DFT results

Compound & Space group & Functional & Remark & Energy of mixing from SnAs and YAs in the Fm-3m structure [meV/atom] \\
\hline
Y3SnAs4 & Pm-3m & HSE06 hybrid DFT & doubtful: it includes the strain energy of another functional's geometry & 65.37 \\